Calculated properties

At the ωB97M-V//r²SCAN+rVV10 level, the reaction GeH4(g) + Cl* → GeH3* + HCl(g) (exchange with a surface group; the two bonds swap partners) at a surface Ge atom on Cl-terminated Ge(110) (1.36 nm² surface cell) (remark: not checked against measurements; a state may be no true minimum; includes the strain of a crowded layer) shows a reverse barrier from the adsorbed products of 0.44 eV.

At the rev-vdW-DF2//r²SCAN+rVV10 level, the etch step (*O)3Sn(OH) + HCl(g) → (*O)3SnCl + H2O(g) (HCl replacing OH; Sn in place of the reacting Si atom) on (101)-oriented α-cristobalite SiO2 with 4.9 single surface silanol groups per square nanometer (1.63 nm² surface cell) (remark: r2SCAN+rVV10 missed its lab check on barriers; a higher saddle may lie on the way; the saddle covers only a later part of the step; the saddle covers only part of the step) shows a reverse barrier from the adsorbed products of 0.21 eV.

According to HISS, an N dangling bond (backed by two Si) near the interface of Si3N4 on the polar faces of Al0.25Ga0.75N (5.5 Å into the amorphous Si3N4 from interface 1, the metal face, (0001), of Al0.25Ga0.75N against Si3N4, total charge 0, reaction: N• + H2 → N-H + H) (remark: one path at one site in one model; an end point may not be fully relaxed; more than one step, with one saddle converged; the path dips below its end; not checked against measurements) has an activation energy of the reverse reaction of 1.17 eV.

At the HISS level, oxygen vacancy near the a-HfO2/a-Al2O3 interface (1.9 Å into the amorphous HfO2 from interface 1, total charge +2, reaction: H in the O vacancy + H on a nearby anion → the vacancy + H2) (remark: one path at one site in one model; not checked against measurements) shows an activation energy of the reverse reaction of 2.75 eV.

At the r²SCAN+rVV10 level, the etch step *CoBr + *Br → CoBr2(g) (the Co is an adatom, and takes Br from the terrace) on Br-covered Co(0001) (4.8 Br atoms per nm² on the terrace) (0.84 nm² surface cell) (remark: not checked against measurements; the product is barely a minimum) shows a reverse barrier from the adsorbed products of 0.00 eV.

According to r²SCAN+rVV10, the ligand transfer O* + MoF6 → O-MoF5* + F*, which hands F to a top Al atom (originally bonded to 3 O) on bare α-Al2O3(0001) (1.37 nm² cell) (remark: not checked against measurements; other bonds change too) has an Ea,rev of 2.07 eV.

At the ωB97M-V//r²SCAN+rVV10 level, the etch step (*Ge)2SiF2 + HF(g) + H2O(g) → (*Ge)SiF3 + *GeH + H2O(g) (HF breaking the Si-Ge back bond, with H2O as the proton's relay; once the site has reacted with 1 HF) on Si0.5Ge0.5(100)-(2×1), with one H on each dimer atom (at a site where one Si atom starts bonded to F at 1.60, F at 1.60, Ge at 2.37, Ge at 2.37 Å, 1.22 nm² cell) (remark: r2SCAN+rVV10 missed its lab check on barriers; a higher saddle may lie on the way; one random arrangement of the alloy; the saddle covers only a later part of the step; the saddle covers only part of the step) shows a reverse barrier from the adsorbed products of 1.74 eV.

At the HISS level, a regular O atom near the interface of amorphous Al2O3 on amorphous InGaZnO4 (6.6 Å into the amorphous InGaZnO4 from interface 2, total charge +1, reaction: O-H → H on another O, sought towards the channel's middle) (remark: one path at one site in one model; may include a change elsewhere in the stack; the products have a lower arrangement; not checked against measurements) shows an activation energy of the reverse reaction of 0.77 eV and a reaction energy of 0.81 eV.

According to RPBE, Si dangling bond with two N and one O back bonds near the Si(001)/Si4O5N2 interface (4.1 Å into the amorphous Si4O5N2 from interface 1, total charge 0, reaction: Si-H → bare Si + H on a nearby anion) (remark: one path at one site in one model; an end point may not be fully relaxed; more than one step, with one saddle converged; not checked against measurements) has an activation energy of the reverse reaction of 1.20 eV.

According to rev-vdW-DF2//r²SCAN+rVV10, the etch step *Al + *OH + HCl(g) → *Al-Cl + H2O(g) (HCl turning OH into H2O) on AlN(10-10) passivated with a single OH on every outermost Al and a single H on every outermost N (0.93 nm² surface cell) (remark: not checked against measurements; a higher saddle may lie on the way; the saddle covers only a later part of the step; the saddle covers only part of the step; the surface is metastable, as it has a lower form) has a reverse barrier from the adsorbed products of 0.56 eV.

According to HSE06-D3(BJ)//r²SCAN+rVV10, the etch step *OH + *OH → *O + H2O(g) (H2O forming from OH and a neighbouring OH; once the site has reacted with 2 HBr) on clean (-111) facet of m-ZrO2 (1.33 nm² surface cell) (remark: not checked against measurements; a higher saddle may lie on the way; the initial surface may have a lower form; the saddle covers only a later part of the step; the saddle covers only part of the step) has a reverse barrier from the adsorbed products of 0.40 eV.

At the DFT-r2SCAN level, regular O atom near the a-HfO2/a-InGa3Zn2O8 interface (3.4 Å into the amorphous HfO2 from interface 1, total charge +1, reaction: O-H → H on another O, sought towards the channel's middle) (remark: one path at one site in one model; an end point may not be fully relaxed; may include a change elsewhere in the stack; the path dips below its end; not checked against measurements) shows an activation energy of the reverse reaction of 0.80 eV and a reaction energy of -0.19 eV.

At the r²SCAN+rVV10 level, the reaction O-H* + O-Hf(NMe2)3* → (O)2Hf(NMe2)2* + HNMe2 (later ligand exchange; following O-H* + Hf(NMe2)4 → O-Hf(NMe2)3* + HNMe2; the grafted Hf is bonded to one O and one OH of the surface) on a-InGaZnO4 with 6.9 OH/nm² (1.16 nm² surface cell) (remark: this method missed its lab check on barriers; a lower path may exist; may be largely strain; one patch of a glass that a learned potential made; other bonds change too) shows a reverse barrier from the adsorbed products of 0.81 eV and an overall activation energy, largest rise from any state to a later one, with desorption included of 0.89 eV.

According to RPBE//r²SCAN+rVV10, the ligand transfer O* + CCl4 → O-CCl3* + Cl*, which hands Cl to a top Sn atom (originally bonded to 5 O) on bare rutile-phase SnO2(110) slab (1.29 nm² surface cell) (remark: not checked against measurements; other bonds change too; sensitive to the slab's thickness; the saddle covers only part of the step; the saddle may be that of another motion) has an Ea,rev of 2.50 eV.

At the HISS level, regular O atom near the a-HfO2/a-In2O3 interface (2.6 Å into the amorphous In2O3 from interface 2, total charge +1, reaction: O-H → H on another O, sought towards the channel's middle) (remark: one path at one site in one model; an end point may not be fully relaxed; may include a change elsewhere in the stack; the end differs between HSE06 and r2SCAN; not checked against measurements) shows an activation energy of the reverse reaction of 0.77 eV and a reaction energy of -0.69 eV.

At the DFT-HSE06 level, an N dangling bond (backed by two Si) near the interface of nitrided SiO2 on Si0.75Ge0.25(110) strained to Si (0.3 Å into the amorphous SiO2 from interface 2, total charge 0, reaction: N• + H2 → N-H + H) (remark: one path at one site in one model; the released atom ends up bonded, not free; not checked against measurements) shows an activation energy of the reverse reaction of 1.61 eV.

At the DFT-r2SCAN level, a germanium dangling bond back-bonded to three oxygen atoms near the interface of GeO2 with Ge(001) (3.7 Å into the amorphous GeO2 from interface 2, total charge 0, reaction: Ge-H + H2O → Ge-OH + H2) (remark: one path at one site in one model; the products have a lower arrangement; not checked against measurements) shows an activation energy of the reverse reaction of 1.62 eV and a reaction energy of 0.59 eV.

According to HISS, a regular Si-O bond near the interface of HfO2/SiO2 on Si0.75Ge0.25(001) strained to Si (0.5 Å into the amorphous SiO2 from interface 1, the upper (001) face of Si0.75Ge0.25 against SiO2, total charge 0, reaction: Si-O + H2O → Si-OH + H-O) (remark: one path at one site in one model; may include a change elsewhere in the stack; the end differs between HSE06 and r2SCAN; not checked against measurements) has an activation energy of the reverse reaction of 1.21 eV and a reaction energy of 1.63 eV.

According to DFT-HSE06, a trivalent carbon defect bonded to three silicon atoms near the interface of SiO2 on the polar faces of 4H-SiC (0.8 Å into the 4H-SiC from interface 2, the C face, (000-1), of 4H-SiC against SiO2, total charge +1, reaction: C-H → bare C + H in a nearby bond) (remark: one path at one site in one model; the bonds that change differ from those named; this method missed its lab check) has an activation energy of the reverse reaction of 1.03 eV.

At the DFT-HSE06 level, oxygen vacancy near the a-HfO2/a-In3GaZn2O8 interface (6.3 Å into the amorphous In3GaZn2O8 from interface 2, total charge +2, reaction: H in the O vacancy + H on a nearby anion → the vacancy + H2) (remark: one path at one site in one model; an end point may not be fully relaxed; the end is hardly a minimum; the products have a lower arrangement; not checked against measurements) shows an activation energy of the reverse reaction of 0.02 eV and a reaction energy of 1.48 eV.

At the rev-vdW-DF2//r²SCAN+rVV10 level, the etch step *Ga + *OH + HCl(g) → *Ga-Cl + H2O(g) (HCl turning OH into H2O) on GaN(10-10) passivated with a single OH on every outermost Ga and a single H on every outermost N (0.99 nm² surface cell) (remark: not checked against measurements; a higher saddle may lie on the way; the saddle covers only a later part of the step; the saddle covers only part of the step) shows a reverse barrier from the adsorbed products of 0.48 eV.

At the RPBE//r²SCAN+rVV10 level, the reaction Si2H6(g) → Si2H5* + H* (dissociative adsorption) at two neighbouring rebonded atoms at a step's foot (bare Si and bare Si) on clean Si(001)-2×1 with rebonded SB steps (4.73 nm² cell) (remark: r2SCAN+rVV10 missed its lab check on barriers; a structure isn't fully relaxed; its electronic state is in doubt; the steps were kept buckled, though a level form with spins is lower in some methods) shows a reverse reaction barrier of 1.93 eV.

At the RPBE level, a regular Si-O bond near the interface of SiO2 on Si0.5Ge0.5(001) strained to Si (0.6 Å into the Si0.5Ge0.5 from interface 1, total charge 0, reaction: Si-O + H2 → Si-H + H-O) (remark: one path at one site in one model; not checked against measurements) shows an activation energy of the reverse reaction of 0.62 eV.

According to LC-ωPBE, a Si dangling bond (backed by two Si and one O) near the interface of HfO2/SiO2 on Si(001) (0.6 Å into the Si from interface 1, the upper (001) face of Si against SiO2, total charge 0, reaction: Si• + NH3 → Si-NH2 + H) (remark: one path at one site in one model; the bonds that change differ from those named; the released atom ends up bonded, not free; may include a change elsewhere in the stack; the products have a lower arrangement; not checked against measurements) has an activation energy of the reverse reaction of 1.14 eV.

According to DFT-r2SCAN, Si dangling bond with two Si and one O back bonds near the Si(001)/HfO2 interface (0.6 Å into the Si from interface 2, the lower (001) face of Si against HfO2, total charge +1, reaction: Si-H → bare Si + H in a nearby bond) (remark: one path at one site in one model; the same calculation in HSE06 missed its lab check) has an activation energy of the reverse reaction of 0.52 eV.

According to RPBE//r²SCAN+rVV10, the etch step *Ga + *AsH2 + HF(g) → *Ga-F + AsH3(g) (HF turning AsH2 into AsH3; once the site has reacted with 1 HF) on GaAs(110), with one OH on each top Ga and one H on each top As (1.35 nm² surface cell) (remark: not checked against measurements; a higher saddle may lie on the way; a lower path may exist; a surface atom is also pulled from its site; the saddle covers only a later part of the step; the saddle covers only part of the step; the surface is metastable, as it has a lower form) has a reverse barrier from the adsorbed products of 0.25 eV.

According to RPBE, a dangling bond of N3≡Ga• type near the SiO2 interface with both polar faces of Al0.25Ga0.75N (0.6 Å into the Al0.25Ga0.75N from interface 1, the metal face, (0001), of Al0.25Ga0.75N against SiO2, total charge 0, reaction: Ga• + HF → Ga-F + H) (remark: one path at one site in one model; the released atom ends up bonded, not free; an end point may not be fully relaxed; a doubtful saddle; no saddle lies above both ends; more than one step, with one saddle converged; the path dips below its end; not checked against measurements) has an activation energy of the reverse reaction of 0.88 eV.

According to RPBE//r²SCAN+rVV10, the reaction Ru(dmbd)(CO)3 → Ru(dmbd)(CO)2* + CO* (dissociative adsorption; dmbd = 2,3-dimethylbutadiene) on unpassivated TiN(100) surface (1.16 nm² surface cell) (remark: r2SCAN+rVV10 missed its lab check on barriers; a further reaction gives a lower product) has a reverse reaction barrier of 0.02 eV.

According to DFT-r2SCAN, an O₂Si≡Si• centre near the SiO2/Si(001) interface, model 2 (0.9 Å into the amorphous SiO2 from interface 1, total charge 0, reaction: Si-H + HF → Si-F + H2) (remark: one path at one site in one model; not checked against measurements) has an activation energy of the reverse reaction of 2.60 eV.

At the HISS level, an O vacancy near the interface of SiO2 on relaxed Si0.25Ge0.75(001) (0.1 Å into the Si0.25Ge0.75 from interface 1, total charge 0, reaction: Si-Si + H2 → Si-H + H-Si) (remark: one path at one site in one model; not checked against measurements) shows an activation energy of the reverse reaction of 1.98 eV.

According to DFT-r2SCAN, a Ge dangling bond (backed by three Ge) near the interface of Al2O3 on Ge(001) (0.7 Å into the Ge from interface 1, the upper (001) face of Ge against Al2O3, total charge +1, reaction: Ge-H → bare Ge + H in a nearby bond) (remark: one path at one site in one model; the bonds that change differ from those named; an end point may not be fully relaxed; more than one step, with one saddle converged; not checked against measurements) has an activation energy of the reverse reaction of 0.08 eV.

According to DFT-r2SCAN, an N dangling bond (backed by three Ga) near the interface of SiO2 on the polar faces of GaN (0.8 Å into the GaN from interface 2, the N face, (000-1), of GaN against SiO2, total charge 0, reaction: N• + H2 → N-H + H) (remark: one path at one site in one model; not checked against measurements) has an activation energy of the reverse reaction of 0.65 eV.